Relaxed structures from a DFT study of the reaction N-H* + Al(iBu)3 → N-Al(iBu)2* + isobutane (first ligand exchange) on β-Si3N4(0001) with 6.0 NH2 and 6.0 NH per nm²

They can include metastable forms, forms that only their symmetry keeps from distorting, and reference structures, such as a clean host or a free molecule. Many lattices were held, and may come from another functional. Learned potentials proposed many of the starting structures, and made any amorphous part.

A slab (1 Al, 12 C, 72 H, 69 N and 45 Si atoms), relaxed in r2SCAN+rVV10 with the first 60 atoms held:
199
Lattice="13.1581 0 0 -6.5791 11.3953 0 0 0 27.5" pbc="T T F"
H 10.907 0.976 6
H 6.859 1.361 6
H 1.971 1.461 6
H 4.328 4.775 6
H 0.28 5.159 6
H 8.55 5.26 6
H -2.251 8.573 6
H 6.859 8.958 6
H 1.971 9.058 6
H 4.546 1.866 6.36
H -0.657 2.727 6.36
H 9.269 3.005 6.359
H -2.033 5.664 6.36
H 5.922 6.525 6.36
H 2.689 6.803 6.359
H 4.546 9.463 6.36
H -0.657 10.323 6.36
H -3.89 10.602 6.359
N 8.772 0 7.197
Si 10.487 0.212 7.197
Si 7.731 1.379 7.197
Si 1.52 2.207 7.197
N -0.203 2.392 7.197
N 4.609 2.426 7.197
N 8.752 2.779 7.197
N 2.193 3.798 7.197
Si 3.908 4.011 7.197
Si 1.152 5.177 7.197
Si 8.099 6.006 7.197
N -1.97 6.225 7.197
N 6.376 6.191 7.197
N 2.173 6.577 7.197
N -4.386 7.597 7.197
Si -2.672 7.809 7.197
Si 7.731 8.975 7.197
Si 1.52 9.804 7.197
N -0.203 9.989 7.197
N 4.609 10.023 7.197
N -4.406 10.375 7.197
N 4.386 0 8.649
N 10.985 1.02 8.649
N 1.97 1.372 8.649
N 6.783 1.406 8.649
Si 5.059 1.591 8.649
Si -1.152 2.42 8.649
Si 9.251 3.586 8.649
N -2.193 3.799 8.649
N 4.406 4.818 8.649
N 0.203 5.205 8.649
N 8.549 5.171 8.649
Si -1.52 5.389 8.649
Si 5.427 6.218 8.649
Si 2.672 7.384 8.649
N 4.386 7.597 8.649
N -2.173 8.617 8.649
N 1.97 8.969 8.649
N 6.782 9.003 8.649
Si 5.059 9.188 8.649
Si -1.152 10.017 8.649
Si -3.908 11.183 8.649
N 8.77 0 10.126
Si 10.49 0.205 10.102
Si 7.739 1.392 10.101
Si 1.505 2.207 10.101
N -0.22 2.39 10.095
N 4.617 2.412 10.094
N 8.76 2.793 10.095
N 2.191 3.798 10.129
Si 3.912 3.996 10.099
Si 1.157 5.187 10.1
Si 8.087 6.007 10.102
N -1.963 6.212 10.094
N 6.362 6.189 10.094
N 2.178 6.59 10.091
N -4.384 7.597 10.128
Si -2.664 7.798 10.101
Si 7.74 8.986 10.102
Si 1.507 9.806 10.096
N -0.218 9.986 10.098
N 4.611 10.009 10.1
N -4.397 10.389 10.094
Si 2.67 7.394 11.548
N 10.975 1.014 11.553
N 1.956 1.376 11.553
N 6.798 1.422 11.554
Si 5.079 1.587 11.556
Si -1.166 2.409 11.556
Si 9.246 3.602 11.559
N -2.193 3.801 11.649
N 4.407 4.799 11.552
N 0.213 5.22 11.552
N 8.528 5.174 11.556
Si -1.507 5.388 11.556
Si 5.416 6.198 11.552
N 4.387 7.589 11.645
N -2.166 8.599 11.555
N 1.959 8.975 11.553
N 6.799 9.006 11.558
Si 5.079 9.177 11.553
Si -1.159 10.001 11.564
Si -3.906 11.201 11.552
N -2.185 11.393 11.65
N -0.157 2.415 12.935
N 4.561 2.453 12.933
N 8.751 2.734 12.943
N 6.419 6.208 12.937
N -2.015 6.255 12.939
N 2.181 6.511 12.933
N 4.568 10.053 12.928
N -4.402 10.331 12.933
Si 10.49 0.233 13.026
Si 7.719 1.375 13.024
Si 1.538 2.204 13.018
Si 3.894 4.021 13.014
Si 1.137 5.15 13.015
Si 8.115 6.001 13.023
Si -2.688 7.825 13.017
Si 7.741 8.965 13.016
Si 1.54 9.842 12.994
N -0.152 10.005 12.959
N 8.782 0.013 13.161
N 2.191 3.796 13.171
N 8.766 7.59 13.165
H 4.143 1.82 13.617
H 9.497 2.703 13.638
H -0.494 3.093 13.62
H -2.43 5.621 13.623
H 2.962 6.405 13.587
H -3.643 10.273 13.616
H -0.484 10.707 13.626
H 6.03 6.821 13.65
H 4.882 9.601 13.782
H 1.645 7.959 14.277
H 3.034 8.742 14.273
N 10.952 1.088 14.439
N 6.701 1.287 14.405
N 2.111 1.386 14.424
N 4.319 4.935 14.416
N 0.137 5.082 14.416
N 8.676 5.187 14.435
N -2.277 8.751 14.408
N 2.033 8.9 14.428
N 6.77 8.974 14.449
H 6.02 2.024 14.526
H 1.839 0.425 14.572
H 11.922 1.343 14.56
H 8.364 4.243 14.614
H 5.299 5.094 14.605
H -0.536 5.824 14.552
H -1.301 8.958 14.567
H 6.481 9.869 14.823
H 7.103 8.401 15.213
H 10.514 0.807 15.306
H 7.154 1.044 15.278
H 2.078 1.922 15.28
H 3.823 4.679 15.26
H 0.621 4.871 15.28
H 8.712 5.739 15.282
H -2.722 8.449 15.265
H 8.708 0.167 15.845
H 4.364 7.889 15.761
H 0.725 7.041 16.404
H 4.672 9.473 16.424
H -1.682 6.719 16.513
Al 2.166 9.126 16.461
C 4.086 8.552 16.601
H -0.912 9.101 16.686
H 9.594 2.273 16.849
C 1.957 11.081 16.819
H 4.692 5.868 17.134
H 0.918 11.337 17.09
H 6.605 7.437 17.192
C 0.795 7.85 17.153
C -1.658 7.254 17.47
C -0.617 8.374 17.459
H 10.514 0.062 17.581
H -2.668 7.631 17.678
C 9.478 0.331 17.845
C 9.379 1.859 17.84
H 3.108 6.302 17.794
C 4.185 6.419 17.936
C 4.605 7.886 17.885
C 6.125 7.981 18.017
H 6.464 9.022 17.978
H 8.363 2.169 18.114
H 1.167 7.347 18.06
H -1.414 6.521 18.247
H 10.072 2.317 18.554
H 4.169 8.392 18.76
C -0.642 9.115 18.793
H 0.082 9.933 18.804
H 4.461 5.949 18.885
H 6.487 7.541 18.953
H -1.632 9.532 19.005
H 2.686 10.103 19.287
C 2.64 11.196 19.253
H 8.219 0.097 19.592
H -0.382 8.432 19.609
H 9.943 0.193 19.974

A slab (1 Al, 12 C, 72 H, 69 N and 45 Si atoms), relaxed in r2SCAN+rVV10 with the first 60 atoms held:
199
Lattice="13.1581 0 0 -6.5791 11.3953 0 0 0 27.5" pbc="T T F"
H 10.907 0.976 6
H 6.859 1.361 6
H 1.971 1.461 6
H 4.328 4.775 6
H 0.28 5.159 6
H 8.55 5.26 6
H -2.251 8.573 6
H 6.859 8.958 6
H 1.971 9.058 6
H 4.546 1.866 6.36
H -0.657 2.727 6.36
H 9.269 3.005 6.359
H -2.033 5.664 6.36
H 5.922 6.525 6.36
H 2.689 6.803 6.359
H 4.546 9.463 6.36
H -0.657 10.323 6.36
H -3.89 10.602 6.359
N 8.772 0 7.197
Si 10.487 0.212 7.197
Si 7.731 1.379 7.197
Si 1.52 2.207 7.197
N -0.203 2.392 7.197
N 4.609 2.426 7.197
N 8.752 2.779 7.197
N 2.193 3.798 7.197
Si 3.908 4.011 7.197
Si 1.152 5.177 7.197
Si 8.099 6.006 7.197
N -1.97 6.225 7.197
N 6.376 6.191 7.197
N 2.173 6.577 7.197
N -4.386 7.597 7.197
Si -2.672 7.809 7.197
Si 7.731 8.975 7.197
Si 1.52 9.804 7.197
N -0.203 9.989 7.197
N 4.609 10.023 7.197
N -4.406 10.375 7.197
N 4.386 0 8.649
N 10.985 1.02 8.649
N 1.97 1.372 8.649
N 6.783 1.406 8.649
Si 5.059 1.591 8.649
Si -1.152 2.42 8.649
Si 9.251 3.586 8.649
N -2.193 3.799 8.649
N 4.406 4.818 8.649
N 0.203 5.205 8.649
N 8.549 5.171 8.649
Si -1.52 5.389 8.649
Si 5.427 6.218 8.649
Si 2.672 7.384 8.649
N 4.386 7.597 8.649
N -2.173 8.617 8.649
N 1.97 8.969 8.649
N 6.782 9.003 8.649
Si 5.059 9.188 8.649
Si -1.152 10.017 8.649
Si -3.908 11.183 8.649
N 8.773 -0.001 10.135
Si 10.493 0.2 10.102
Si 7.739 1.39 10.103
Si 1.505 2.208 10.101
N -0.219 2.392 10.093
N 4.618 2.414 10.092
N 8.761 2.792 10.094
N 2.193 3.799 10.132
Si 3.914 3.998 10.1
Si 1.159 5.19 10.101
Si 8.086 6.006 10.102
N -1.962 6.211 10.093
N 6.36 6.19 10.094
N 2.181 6.592 10.095
N -4.386 7.597 10.133
Si -2.664 7.797 10.101
Si 7.738 8.987 10.101
Si 1.506 9.802 10.107
N -0.218 9.989 10.091
N 4.616 10.008 10.095
N -4.4 10.389 10.092
Si -1.164 10.01 11.549
N 4.384 0.002 11.634
N 10.997 0.997 11.557
N 1.948 1.374 11.553
N 6.797 1.426 11.557
Si 5.077 1.586 11.552
Si -1.163 2.408 11.553
Si 9.246 3.601 11.557
N -2.193 3.798 11.643
N 4.415 4.797 11.556
N 0.216 5.221 11.555
N 8.529 5.174 11.558
Si -1.505 5.384 11.555
Si 5.416 6.205 11.555
Si 2.665 7.403 11.556
N 4.386 7.594 11.648
N -2.165 8.6 11.553
N 1.946 8.973 11.568
N 6.793 9.02 11.556
Si 5.072 9.181 11.555
Si -3.911 11.2 11.551
N -0.155 2.433 12.931
N 4.555 2.443 12.934
N 8.76 2.725 12.941
N -2.02 6.248 12.935
N 6.422 6.224 12.938
N 2.192 6.507 12.937
N -0.163 10.045 12.925
N 4.546 10.037 12.939
N -4.393 10.32 12.933
Si 10.477 0.225 13.021
Si 7.724 1.366 13.024
Si 1.536 2.206 13.016
Si 3.898 4.016 13.014
Si 1.146 5.154 13.016
Si 8.117 6.008 13.021
Si -2.68 7.824 13.014
Si 7.73 8.963 13.012
Si 1.529 9.813 13.043
N 8.775 0.006 13.189
N 2.195 3.794 13.181
N -4.385 7.598 13.18
H 4.13 1.809 13.613
H 9.519 2.676 13.623
H -0.491 3.118 13.61
H -2.441 5.616 13.618
H 2.968 6.425 13.597
H 6.089 6.913 13.613
H 4.136 9.402 13.623
H -3.632 10.268 13.611
H -0.509 10.719 13.609
H 1.752 7.949 14.264
N 10.962 1.123 14.413
N 6.714 1.306 14.426
N 2.092 1.366 14.42
N 4.347 4.919 14.417
N 0.139 5.091 14.419
N 8.675 5.18 14.43
N -2.227 8.724 14.418
N 6.728 8.913 14.421
H 1.792 0.407 14.534
H 11.946 1.351 14.479
H 6.032 2.045 14.528
H 5.331 5.127 14.531
H -0.53 5.84 14.544
H -1.24 8.927 14.518
N 1.943 8.937 14.459
H 6.062 9.67 14.526
H 8.375 4.225 14.57
H 10.609 0.765 15.29
H 7.209 1.139 15.293
H 2.003 1.886 15.282
H 3.941 4.582 15.281
H 0.625 4.882 15.281
H 8.639 5.717 15.286
H -2.617 8.37 15.283
H 7.243 8.764 15.28
H 4.946 7.488 15.747
H 8.918 0.346 16.064
Al 1.812 9.279 16.213
H 3.413 7.064 16.513
H 0.757 7.046 16.554
C 4.345 7.62 16.653
H 4.131 8.699 16.722
H -1.604 6.635 16.877
H -0.971 9.041 16.916
C 2.262 11.064 16.926
H 5.999 5.42 16.976
C 0.855 7.901 17.242
H 10.478 1.904 17.268
H 7.078 7.72 17.256
H 4.387 10.851 17.253
H 7.974 0.035 17.501
C -0.551 8.365 17.68
H 4.442 5.086 17.752
C 5.369 5.661 17.841
C -1.519 7.191 17.817
C 3.511 11.22 17.813
C 5.09 7.159 17.9
H -2.522 7.522 18.111
H 1.391 7.516 18.121
C 6.386 7.944 18.078
H 6.204 9.023 18.08
C 10.359 1.288 18.164
H -1.158 6.494 18.582
H 9.519 1.695 18.738
H 5.889 5.32 18.74
H 11.264 1.393 18.773
H 4.452 7.351 18.774
H 3.196 9.337 18.881
H 0.197 10.003 18.909
H 6.889 7.682 19.013
C -0.482 9.15 18.987
C 3.389 10.394 19.091
H -1.466 9.525 19.283
H 4.296 10.458 19.7
H 2.553 10.761 19.697
H -0.11 8.506 19.793

A slab (1 Al, 12 C, 72 H, 69 N and 45 Si atoms), relaxed in r2SCAN+rVV10 with the first 60 atoms held:
199
Lattice="13.1581 0 0 -6.5791 11.3953 0 0 0 27.5" pbc="T T F"
H 10.907 0.976 6
H 6.859 1.361 6
H 1.971 1.461 6
H 4.328 4.775 6
H 0.28 5.159 6
H 8.55 5.26 6
H -2.251 8.573 6
H 6.859 8.958 6
H 1.971 9.058 6
H 4.546 1.866 6.36
H -0.657 2.727 6.36
H 9.269 3.005 6.359
H -2.033 5.664 6.36
H 5.922 6.525 6.36
H 2.689 6.803 6.359
H 4.546 9.463 6.36
H -0.657 10.323 6.36
H -3.89 10.602 6.359
N 8.772 0 7.197
Si 10.487 0.212 7.197
Si 7.731 1.379 7.197
Si 1.52 2.207 7.197
N -0.203 2.392 7.197
N 4.609 2.426 7.197
N 8.752 2.779 7.197
N 2.193 3.798 7.197
Si 3.908 4.011 7.197
Si 1.152 5.177 7.197
Si 8.099 6.006 7.197
N -1.97 6.225 7.197
N 6.376 6.191 7.197
N 2.173 6.577 7.197
N -4.386 7.597 7.197
Si -2.672 7.809 7.197
Si 7.731 8.975 7.197
Si 1.52 9.804 7.197
N -0.203 9.989 7.197
N 4.609 10.023 7.197
N -4.406 10.375 7.197
N 4.386 0 8.649
N 10.985 1.02 8.649
N 1.97 1.372 8.649
N 6.783 1.406 8.649
Si 5.059 1.591 8.649
Si -1.152 2.42 8.649
Si 9.251 3.586 8.649
N -2.193 3.799 8.649
N 4.406 4.818 8.649
N 0.203 5.205 8.649
N 8.549 5.171 8.649
Si -1.52 5.389 8.649
Si 5.427 6.218 8.649
Si 2.672 7.384 8.649
N 4.386 7.597 8.649
N -2.173 8.617 8.649
N 1.97 8.969 8.649
N 6.782 9.003 8.649
Si 5.059 9.188 8.649
Si -1.152 10.017 8.649
Si -3.908 11.183 8.649
Si 10.493 0.2 10.1
Si 7.735 1.385 10.101
Si 1.505 2.207 10.102
N -0.221 2.387 10.095
N 4.617 2.414 10.091
N 8.764 2.786 10.099
N 2.192 3.797 10.127
Si 3.913 3.998 10.101
Si 1.163 5.19 10.099
Si 8.086 6.007 10.103
N -1.963 6.213 10.092
N 6.36 6.188 10.096
N 2.183 6.593 10.094
N -4.386 7.597 10.128
Si -2.666 7.799 10.101
Si 7.739 8.988 10.1
Si 1.504 9.804 10.103
N -0.22 9.989 10.093
N 4.623 10.012 10.098
N -4.4 10.389 10.093
N 2.195 11.394 10.129
N 6.792 1.404 11.549
N 0.218 5.218 11.549
Si -1.499 5.388 11.548
N 4.381 0.001 11.641
N 10.985 1.003 11.565
N 1.94 1.372 11.557
Si 5.073 1.586 11.552
Si -1.165 2.411 11.553
Si 9.251 3.603 11.553
N -2.189 3.803 11.641
N 4.405 4.803 11.555
N 8.54 5.179 11.558
Si 5.413 6.204 11.556
Si 2.668 7.407 11.556
N 4.389 7.6 11.649
N -2.165 8.597 11.554
N 1.95 8.978 11.558
N 6.8 9.015 11.556
Si 5.083 9.184 11.559
Si -1.167 10.008 11.554
Si -3.915 11.198 11.555
N -0.168 2.428 12.949
N 4.54 2.453 12.924
N 8.749 2.72 12.928
N 6.419 6.204 12.939
N -2.01 6.252 12.931
N 2.175 6.529 12.932
N -0.168 10.02 12.937
N 4.569 10.049 12.948
N -4.403 10.318 12.934
Si 10.448 0.201 13.005
Si 7.704 1.369 13.026
Si 1.536 2.208 13.022
Si 3.886 4.029 13.019
Si 1.146 5.172 13.013
Si 8.112 6.011 13.016
Si -2.673 7.825 13.02
Si 7.733 8.952 13.019
Si 1.522 9.8 13.028
N 8.758 0.004 13.18
N 2.18 3.8 13.173
N -4.373 7.589 13.17
H 4.12 1.82 13.607
H -0.465 3.173 13.586
H 2.922 6.492 13.627
H 6.087 6.893 13.619
H 4.152 9.408 13.626
H -3.65 10.286 13.623
H -0.507 10.693 13.625
H -2.332 5.611 13.651
H 9.021 3.196 13.781
H 12.042 1.217 14.298
N 6.688 1.338 14.403
N 2.095 1.373 14.421
N 4.311 4.928 14.427
N 0.139 5.112 14.41
N -2.24 8.716 14.428
N 6.742 8.85 14.412
N 2.078 8.973 14.423
N 11.059 0.983 14.5
H 5.973 2.048 14.477
N 8.602 5.159 14.46
H 1.787 0.419 14.556
H 10.616 1.903 14.566
H 5.278 5.171 14.582
H -0.473 5.898 14.583
H 1.774 8.024 14.59
H -1.267 8.937 14.59
H 6.053 9.559 14.608
H 7.942 4.478 14.819
H 8.86 5.78 15.218
H 7.142 1.158 15.289
H 2.021 1.901 15.282
H 3.853 4.643 15.284
H 0.609 4.821 15.258
H -2.72 8.467 15.282
H 7.183 8.532 15.264
H 2.145 9.509 15.279
H 4.393 9.234 15.694
H -0.168 2.792 15.798
H 8.468 0.18 16.167
H 8.853 1.884 16.318
Al 10.929 0.355 16.454
H 10.745 3.443 16.646
H 3.452 7.235 16.642
C 4.583 9.772 16.631
C 9.032 0.898 16.79
C -0.348 2.769 16.883
H -1.25 4.758 16.879
H 5.634 9.549 16.881
H 0.199 0.698 17.072
C -1.497 3.732 17.173
C -0.687 1.326 17.275
H 1.21 4.282 17.262
H 1.776 2.601 17.376
H 6.376 0.421 17.493
H 6.683 2.159 17.634
C 0.927 3.266 17.57
C 3.771 7.585 17.63
H 2.662 9.409 17.559
C 3.713 9.111 17.713
H 4.8 7.239 17.784
C 6.878 1.184 18.099
C 8.384 0.928 18.18
H -1.73 3.736 18.243
H 12.361 1.28 18.372
H 3.139 7.106 18.388
H 8.926 2.971 18.643
H 0.784 3.289 18.657
H 1.944 11.34 18.65
H 6.407 1.19 19.088
C 9.039 1.971 19.079
C 4.124 9.579 19.106
H 10.111 1.786 19.194
H 4.072 10.669 19.201
H 5.161 9.284 19.308
H 3.493 9.143 19.887
H 8.584 1.987 20.073

A slab (1 Al, 12 C, 72 H, 69 N and 45 Si atoms), relaxed in r2SCAN+rVV10 with the first 60 atoms held:
199
Lattice="13.1581 0 0 -6.5791 11.3953 0 0 0 27.5" pbc="T T F"
H 10.907 0.976 6
H 6.859 1.361 6
H 1.971 1.461 6
H 4.328 4.775 6
H 0.28 5.159 6
H 8.55 5.26 6
H -2.251 8.573 6
H 6.859 8.958 6
H 1.971 9.058 6
H 4.546 1.866 6.36
H -0.657 2.727 6.36
H 9.269 3.005 6.359
H -2.033 5.664 6.36
H 5.922 6.525 6.36
H 2.689 6.803 6.359
H 4.546 9.463 6.36
H -0.657 10.323 6.36
H -3.89 10.602 6.359
N 8.772 0 7.197
Si 10.487 0.212 7.197
Si 7.731 1.379 7.197
Si 1.52 2.207 7.197
N -0.203 2.392 7.197
N 4.609 2.426 7.197
N 8.752 2.779 7.197
N 2.193 3.798 7.197
Si 3.908 4.011 7.197
Si 1.152 5.177 7.197
Si 8.099 6.006 7.197
N -1.97 6.225 7.197
N 6.376 6.191 7.197
N 2.173 6.577 7.197
N -4.386 7.597 7.197
Si -2.672 7.809 7.197
Si 7.731 8.975 7.197
Si 1.52 9.804 7.197
N -0.203 9.989 7.197
N 4.609 10.023 7.197
N -4.406 10.375 7.197
N 4.386 0 8.649
N 10.985 1.02 8.649
N 1.97 1.372 8.649
N 6.783 1.406 8.649
Si 5.059 1.591 8.649
Si -1.152 2.42 8.649
Si 9.251 3.586 8.649
N -2.193 3.799 8.649
N 4.406 4.818 8.649
N 0.203 5.205 8.649
N 8.549 5.171 8.649
Si -1.52 5.389 8.649
Si 5.427 6.218 8.649
Si 2.672 7.384 8.649
N 4.386 7.597 8.649
N -2.173 8.617 8.649
N 1.97 8.969 8.649
N 6.782 9.003 8.649
Si 5.059 9.188 8.649
Si -1.152 10.017 8.649
Si -3.908 11.183 8.649
Si 10.493 0.2 10.1
Si 7.736 1.384 10.101
Si 1.506 2.208 10.1
N -0.221 2.388 10.096
N 4.619 2.414 10.094
N 8.763 2.786 10.099
N 2.193 3.797 10.125
Si 3.914 3.999 10.102
Si 1.162 5.189 10.1
Si 8.086 6.01 10.1
N -1.962 6.212 10.094
N 6.36 6.19 10.095
N 2.181 6.592 10.095
N -4.386 7.599 10.125
Si -2.666 7.798 10.1
Si 7.738 8.988 10.101
Si 1.504 9.804 10.101
N -0.219 9.99 10.092
N 4.622 10.012 10.098
N -4.399 10.389 10.092
N 2.196 11.393 10.127
N 6.793 1.397 11.55
N 4.383 0.002 11.642
N 10.985 1.004 11.563
N 1.948 1.374 11.551
Si 5.076 1.588 11.556
Si -1.161 2.41 11.558
Si 9.248 3.606 11.551
N -2.189 3.801 11.648
N 4.406 4.805 11.554
N 0.218 5.213 11.553
N 8.542 5.183 11.554
Si -1.499 5.388 11.551
Si 5.411 6.207 11.554
Si 2.664 7.404 11.559
N -2.165 8.598 11.552
N 1.949 8.976 11.555
N 6.799 9.017 11.557
Si 5.081 9.184 11.56
Si -1.167 10.008 11.552
Si -3.913 11.199 11.553
N 4.385 7.601 11.65
N 4.571 2.459 12.935
N 8.732 2.73 12.925
N 6.417 6.21 12.935
N -2.004 6.254 12.935
N 2.164 6.53 12.938
N -0.169 10.013 12.936
N 4.572 10.051 12.95
N -4.402 10.321 12.933
Si 10.445 0.2 13.001
Si 7.707 1.366 13.024
Si 1.549 2.206 13.018
N -0.16 2.419 12.953
Si 3.898 4.029 13.021
Si 1.147 5.163 13.016
Si 8.11 6.02 13.009
Si -2.672 7.827 13.019
Si 7.732 8.958 13.019
Si 1.52 9.798 13.022
N 8.757 0 13.17
N 2.191 3.799 13.165
N -4.373 7.595 13.163
H 4.153 1.83 13.625
H -0.451 3.161 13.596
H -2.34 5.613 13.65
H 2.914 6.494 13.631
H 6.082 6.892 13.619
H 4.154 9.41 13.627
H -3.648 10.286 13.62
H -0.513 10.678 13.629
H 9.008 3.209 13.775
H 11.992 1.288 14.277
N 6.731 1.302 14.435
N 2.137 1.376 14.407
N 4.314 4.934 14.429
N 0.145 5.071 14.425
N 8.602 5.178 14.449
N -2.244 8.719 14.429
N 6.746 8.859 14.42
N 2.082 8.979 14.418
H 1.822 0.422 14.527
N 11.021 1.009 14.485
H 10.533 1.907 14.548
H 6.047 2.028 14.593
H 5.282 5.17 14.59
H -0.472 5.849 14.615
H 1.771 8.036 14.596
H -1.27 8.927 14.6
H 6.071 9.581 14.62
H 7.952 4.494 14.819
H 8.871 5.798 15.202
H 7.217 1.046 15.285
H 2.001 1.89 15.271
H 3.854 4.647 15.283
H 0.633 4.782 15.264
H -2.732 8.471 15.279
H 7.196 8.543 15.268
H 2.159 9.522 15.268
H 4.429 9.362 15.708
H 8.872 2.773 15.764
H -0.32 2.273 16.215
H 3.322 7.377 16.382
Al 11.045 0.455 16.469
H 0.417 0.713 16.478
C 4.505 9.857 16.685
H 11 3.51 16.794
H 8.526 0.583 16.944
C -0.378 1.378 16.861
C 8.971 2.697 16.859
H 9.745 4.725 17.091
H 5.507 9.576 17.055
C 9.364 1.255 17.201
H 6.827 2.406 17.156
H 7.321 4.11 17.17
C 10.044 3.691 17.295
H 2.462 9.533 17.338
C 3.487 7.657 17.428
C 7.622 3.094 17.459
C 3.473 9.177 17.603
H 1.111 3.575 17.7
H 4.467 7.259 17.718
H 2.113 2.122 17.863
H 2.729 7.163 18.046
H 9.422 1.182 18.301
C 0.014 1.788 18.285
C 1.265 2.668 18.296
H 10.216 3.606 18.374
H 7.677 3.067 18.553
H -0.806 2.375 18.724
H -5.536 11.339 18.76
C 3.695 9.53 19.07
C 0.232 0.561 19.165
H 3.647 10.609 19.238
H 5.916 11.33 19.21
H 1.55 2.977 19.307
H 4.684 9.185 19.395
H 2.948 9.056 19.715
H 0.503 0.838 20.189

A slab (1 Al, 12 C, 72 H, 69 N and 45 Si atoms), relaxed in r2SCAN+rVV10 with the first 60 atoms held:
199
Lattice="13.1581 0 0 -6.5791 11.3953 0 0 0 27.5" pbc="T T F"
H 10.907 0.976 6
H 6.859 1.361 6
H 1.971 1.461 6
H 4.328 4.775 6
H 0.28 5.159 6
H 8.55 5.26 6
H -2.251 8.573 6
H 6.859 8.958 6
H 1.971 9.058 6
H 4.546 1.866 6.36
H -0.657 2.727 6.36
H 9.269 3.005 6.359
H -2.033 5.664 6.36
H 5.922 6.525 6.36
H 2.689 6.803 6.359
H 4.546 9.463 6.36
H -0.657 10.323 6.36
H -3.89 10.602 6.359
N 8.772 0 7.197
Si 10.487 0.212 7.197
Si 7.731 1.379 7.197
Si 1.52 2.207 7.197
N -0.203 2.392 7.197
N 4.609 2.426 7.197
N 8.752 2.779 7.197
N 2.193 3.798 7.197
Si 3.908 4.011 7.197
Si 1.152 5.177 7.197
Si 8.099 6.006 7.197
N -1.97 6.225 7.197
N 6.376 6.191 7.197
N 2.173 6.577 7.197
N -4.386 7.597 7.197
Si -2.672 7.809 7.197
Si 7.731 8.975 7.197
Si 1.52 9.804 7.197
N -0.203 9.989 7.197
N 4.609 10.023 7.197
N -4.406 10.375 7.197
N 4.386 0 8.649
N 10.985 1.02 8.649
N 1.97 1.372 8.649
N 6.783 1.406 8.649
Si 5.059 1.591 8.649
Si -1.152 2.42 8.649
Si 9.251 3.586 8.649
N -2.193 3.799 8.649
N 4.406 4.818 8.649
N 0.203 5.205 8.649
N 8.549 5.171 8.649
Si -1.52 5.389 8.649
Si 5.427 6.218 8.649
Si 2.672 7.384 8.649
N 4.386 7.597 8.649
N -2.173 8.617 8.649
N 1.97 8.969 8.649
N 6.782 9.003 8.649
Si 5.059 9.188 8.649
Si -1.152 10.017 8.649
Si -3.908 11.183 8.649
Si 10.49 0.206 10.102
Si 7.74 1.392 10.099
Si 1.505 2.206 10.102
N -0.22 2.39 10.094
N 4.617 2.411 10.093
N 8.76 2.794 10.094
N 2.192 3.797 10.127
Si 3.912 3.995 10.098
Si 1.157 5.186 10.099
Si 8.088 6.007 10.102
N -1.962 6.213 10.094
N 6.362 6.19 10.094
N 2.179 6.59 10.092
N -4.383 7.597 10.128
Si -2.663 7.798 10.104
Si 7.74 8.985 10.103
Si 1.506 9.806 10.096
N -0.219 9.984 10.099
N 4.613 10.01 10.101
N -4.397 10.388 10.094
N 2.191 11.394 10.122
N 6.8 1.42 11.55
N 0.213 5.219 11.55
Si 2.669 7.394 11.549
N 10.969 1.017 11.552
N 1.957 1.374 11.552
Si 5.082 1.585 11.553
Si -1.165 2.408 11.556
Si 9.248 3.604 11.556
N -2.192 3.802 11.646
N 4.408 4.8 11.55
N 8.529 5.176 11.556
Si -1.507 5.388 11.556
Si 5.416 6.2 11.551
N 4.387 7.591 11.647
N -2.165 8.596 11.562
N 1.958 8.975 11.553
N 6.8 9.005 11.562
Si 5.08 9.181 11.555
Si -1.159 9.998 11.566
Si -3.904 11.2 11.552
N -2.184 11.391 11.649
N -0.157 2.406 12.935
N 4.564 2.451 12.929
N 8.752 2.737 12.938
N 6.421 6.211 12.935
N -2.017 6.252 12.94
N 2.182 6.505 12.937
N 4.579 10.064 12.93
N -4.401 10.331 12.936
Si 10.487 0.238 13.027
Si 7.72 1.38 13.02
Si 1.538 2.201 13.018
Si 3.896 4.015 13.01
Si 1.135 5.141 13.013
Si 8.117 6.002 13.025
Si -2.681 7.824 13.029
Si 7.743 8.964 13.02
Si 1.539 9.843 12.994
N -0.154 10.003 12.963
N 8.779 0.014 13.162
N 2.193 3.792 13.164
N 8.77 7.591 13.173
H 4.161 1.819 13.621
H 9.495 2.709 13.636
H -0.488 3.088 13.622
H -2.433 5.616 13.623
H 2.974 6.385 13.576
H -3.644 10.283 13.621
H -0.489 10.7 13.633
H 6.021 6.806 13.656
H 4.93 9.63 13.778
H 1.767 7.93 14.185
H 3.079 8.844 14.269
N 10.933 1.095 14.446
N 6.708 1.309 14.402
N 2.113 1.386 14.425
N 4.326 4.926 14.414
N 0.125 5.046 14.404
N 8.669 5.184 14.437
N -2.267 8.735 14.433
N 2.064 8.895 14.401
H 6.049 2.06 14.545
H -0.559 5.78 14.53
N 6.774 8.987 14.459
H 1.838 0.427 14.579
H 11.898 1.35 14.592
H 8.355 4.239 14.608
H 5.309 5.066 14.603
H -1.292 8.93 14.615
H 6.53 9.889 14.849
H 7.091 8.388 15.211
H 10.464 0.828 15.302
H 7.159 1.029 15.265
H 2.084 1.927 15.279
H 3.837 4.659 15.259
H 0.623 4.889 15.272
H 8.683 5.731 15.288
H -2.739 8.446 15.281
H 4.452 8.408 15.71
H 0.239 7.302 15.844
H 8.678 0.071 16.132
H 5.983 6.581 16.189
Al 2.037 8.974 16.437
H 0.467 10.936 16.48
H -1.963 6.71 16.638
C 3.965 8.444 16.701
C 0.653 7.578 16.827
C 1.508 10.852 16.836
H 3.622 6.328 16.906
H 1.115 6.646 17.199
C 5.704 6.667 17.246
H 4.526 9.224 17.244
C 4.244 7.101 17.389
H -0.959 8.88 17.413
H 8.476 2.145 17.503
H 6.775 1.718 17.746
H 5.902 5.701 17.726
C -1.63 6.863 17.672
H 6.365 7.411 17.709
C -0.527 7.921 17.745
H -1.254 5.9 18.035
H 10.328 0.39 18.143
C 8.179 0.119 18.216
C 7.784 1.595 18.155
H -2.504 7.131 18.279
C 2.993 11.368 18.82
C 3.851 7.156 18.861
H 0.889 11.013 18.889
H 2.798 7.431 18.979
H 3.25 10.318 18.988
H 7.809 2.07 19.142
C -0.075 8.096 19.192
H 0.702 8.862 19.28
H 4.008 6.196 19.364
H 4.452 7.909 19.385
H 0.343 7.156 19.573
H 9.655 0.501 19.776
H -0.905 8.38 19.847
